| compound | space group | case | theory | remark | result |
|---|---|---|---|---|---|
| cubic Y2O3 | Ia-3 | Ge on Y's site next to a vacancy of O, charge +3, on the Y site with 6 O at 2.25 to 2.33 Å | r2SCAN meta-GGA | such values missed their lab check | initial-state O 1s core-level binding energy shift relative to the pristine crystal for an atom 1.7 Å from the defect center 1.94 eV; initial-state O 1s core-level binding energy shift relative to the pristine crystal for an atom 1.8 Å from the defect center 1.91 eV; initial-state O 1s core-level binding energy shift relative to the pristine crystal for an atom 1.9 Å from the defect center 1.80 eV; initial-state O 1s core-level binding energy shift relative to the pristine crystal for an atom 3.0 Å from the defect center 1.88 eV; initial-state O 1s core-level binding energy shift relative to the pristine crystal for an atom 3.2 Å from the defect center 0.36 eV; initial-state O 1s core-level binding energy shift relative to the pristine crystal for an atom 3.3 Å from the defect center 1.03 eV |
| monoclinic zirconia | - | complex formed by a Sr-for-Zr substitution and an O vacancy (Sr_Zr–V_O), net charge -2, at the O lattice position having 3 Zr atoms 2.05 to 2.16 Å away | r2SCAN meta-GGA | such values missed their lab check | initial-state O 1s core-level binding-energy shift relative to the perfect crystal (single atom 3.3 Å from the defect center, lower value of the 2 inequivalent sites at that distance) -0.77 eV; initial-state O 1s core-level binding energy shift relative to the pristine crystal for an atom 3.3 Å from the defect center (higher value of 2 inequivalent site types at that distance) -0.30 eV; initial-state O 1s core-level binding energy shift relative to the pristine crystal for an atom 3.4 Å from the defect center -0.73 eV; initial-state O 1s core-level binding energy shift relative to the pristine crystal for an atom 3.5 Å from the defect center -0.21 eV; initial-state O 1s core-level binding energy shift relative to the pristine crystal for an atom 3.9 Å from the defect center -0.22 eV |